Computed values

[MACE-MPA-0 (machine-learned potential)] Pd8Si2S (C2/m, monoclinic) (remark: doubtful: it relaxed to a cell whose proportions differ from the given one's by over 8%): formation energy per atom = -0.47 eV atom⁻¹
[SevenNet-0 (machine-learned potential)] InPd3NiGd (R3m, rhombohedral): formation energy per atom = -0.59 eV atom⁻¹
[r2SCAN] ordered BaSr0.25Ca0.75Bi (I-42m, tetragonal): formation energy per atom = -0.89 eV atom⁻¹
[PBEsol] MnSc3N (R-3c, rhombohedral): formation energy per atom = -0.71 eV atom⁻¹
[optB88-vdW] Hf2MgO5 (Cmcm, orthorhombic) (remark: doubtful: it includes the strain energy of another functional's geometry): formation energy per atom = -3.61 eV atom⁻¹
[LDA] Sc3InGaN5 (Imm2) (remark: doubtful: it includes the strain energy of another functional's geometry): formation energy per atom = -1.62 eV atom⁻¹
[PBEsol] AgCu3Ba2O4 (C2/m, monoclinic): formation energy per atom = -1.28 eV atom⁻¹
[PET-OMAD-S (machine-learned potential)] TaSnSSe3 (Pm), sheet, 1 layer (remark: doubtful: it includes the strain energy of another functional's geometry): formation energy per atom = -0.58 eV atom⁻¹
[PBEsol] BiIrO4 (P21/c, monoclinic): formation energy per atom = -1.00 eV atom⁻¹
[PBEsol] Hf3B2 (P4/mbm, tetragonal): formation energy per atom = -0.50 eV atom⁻¹
[LDA] ordered Ba0.25Sr0.75S (P63/mmc, hexagonal) (remark: doubtful: it includes the strain energy of another functional's geometry): formation energy per atom = -2.34 eV atom⁻¹
[r2SCAN] Ni2ZrCaSb2 (R3m, rhombohedral): formation energy per atom = -0.81 eV atom⁻¹
[r2SCAN] Ag4PtCu4 (I4/mmm, tetragonal): formation energy per atom = 0.04 eV atom⁻¹
[r²SCAN+rVV10] In2GaP3 (Cm) (remark: doubtful: it includes the strain energy of another functional's geometry): formation energy per atom = -0.37 eV atom⁻¹
[HSE06] CoFeTe4 (P2/m, monoclinic), ultrathin sheet, number of layers: 1 (remark: doubtful: it includes the strain energy of another functional's geometry): formation energy per atom = -0.10 eV atom⁻¹
[PBEsol] ordered SrSn0.75Si0.125Ge0.125 (Fmm2, orthorhombic): formation energy per atom = -0.67 eV atom⁻¹
[PET-OMat-S+D3(BJ) (machine-learned potential)] BaBrI (P-62m): formation energy per atom = -2.38 eV atom⁻¹
[HSE06] Al2BAs3 (Imm2, orthorhombic): formation energy per atom = -0.33 eV atom⁻¹
[WC] SnMgBaAs2 (Cmc21, orthorhombic) (remark: doubtful: it includes the strain energy of another functional's geometry): formation energy per atom = -0.75 eV atom⁻¹
[r²SCAN+D3(BJ)-ATM] TiWNb2O8 (Cmmm, orthorhombic) (remark: doubtful: it includes the strain energy of another functional's geometry): formation energy per atom = -2.71 eV atom⁻¹
[r²SCAN+D3(BJ)] NbTa2ZrN4 (P-6m2, hexagonal): formation energy per atom = -1.48 eV atom⁻¹
[PBEsol] Sn2PbCaTe3S (C2/m, monoclinic): formation energy per atom = -0.63 eV atom⁻¹
[LDA] SnTi2 (I4/mmm, tetragonal): formation energy per atom = -0.40 eV atom⁻¹
[mBEEF] Cs2GeCl5I (I4mm): formation energy per atom = -1.53 eV atom⁻¹
[PET-MAD-S 1.6 (machine-learned potential)] Mg4Ra4Sb3PH4 (P3m1, trigonal): formation energy per atom = -0.81 eV atom⁻¹
[LDA] SnAs (R3m, rhombohedral): formation energy per atom = -0.01 eV atom⁻¹
[PBEsol] InAlGa10Sb8As4 (P1, triclinic): formation energy per atom = -0.15 eV atom⁻¹
[r2SCAN] Rh2AsBi (P21/c, monoclinic): formation energy per atom = -0.37 eV atom⁻¹
[SCAN+rVV10] ordered Pd3Al0.5In0.5 (Fm-3m, cubic): formation energy per atom = -0.54 eV atom⁻¹
[PET-MAD-S 1.6 (machine-learned potential)] PtMo3S4Te4 (R3m, rhombohedral): formation energy per atom = -0.58 eV atom⁻¹
[PBEsol] Hg8S6TeSe (Cm): formation energy per atom = -0.18 eV atom⁻¹
[BEEF-vdW] Fe3Co2Ni7 (C2) (remark: doubtful: it includes the strain energy of another functional's geometry): formation energy per atom = -0.04 eV atom⁻¹